First-principles data

Calculations on a tin-on-silicon substitution in trigonal magnesium orthosilicate (space group P-3m1, no. 164) (1 in every 6 substituted) with r²SCAN yield a lattice constant a of 5.958 Å, a lattice constant c of 4.861 Å, a mean distance from the doped site to its 4 nearest neighbours of 1.955 Å and a change in volume per atom of 2.396 %.
Calculations on monoclinic ordered InTe₀.₂₅S₀.₇₅ (space group Pm, no. 6) with r²SCAN yield a lattice constant a of 4.910 Å, a lattice constant b of 4.085 Å and a lattice constant c of 10.89 Å.
Calculations on Re substituting for Si (site 1 of 2) in 4H-SiC (space group P63mc) (1 in 16) with r²SCAN yield a lattice constant a of 3.100 Å, a lattice constant c of 10.15 Å, a mean distance from the doped site to its 4 nearest neighbours of 1.996 Å and a change in volume per atom of 2.194 %.
With r²SCAN, we obtain for a copper-on-zinc substitution (site 1 of 4) in trigonal magnesium mercury zinc telluride Mg₃HgZn₄Te₈ (space group P3m1, no. 156) (1 in every 12 substituted) a lattice constant a of 4.430 Å, a lattice constant c of 29.36 Å, a mean distance from the doped site to its 4 nearest neighbours of 2.626 Å and a change in volume per atom of -0.591 %.